Computed values

| Crystal | System | Functional | Remark | Result |
|---|---|---|---|---|
| a free-standing (101) film of 7 cation layers cut from monoclinic (P21/c) Hf0.5Zr0.5O2 | Hf and Zr in alternate planes, bare | r2SCAN on r2SCAN+rVV10 geometries | not checked against measurements | surface energy (mean of both faces) 1.8 J m⁻²; relative energy ΔE referenced to monoclinic P21/c bulk 652.2 meV per cation; absolute value of the vacuum-level discontinuity across the film 0.02 eV |
| a free-standing (111) film of 5 cation layers cut from non-polar orthorhombic (Pbcn) HfO2 | indexed on a 4.9 × 5.7 × 5.2 Å cell, with 4 H2O taken up on each face per 48 Å² cell | r2SCAN on r2SCAN+rVV10 geometries | the same calculation in r2SCAN+rVV10 missed its lab check | surface energy (mean of both faces, relative to the crystal and free H2O at 0 K) -0.3 J m⁻²; ΔE per adsorbed H$_{2}$O with respect to the clean film (negative when adsorption is favored) -1.369 eV |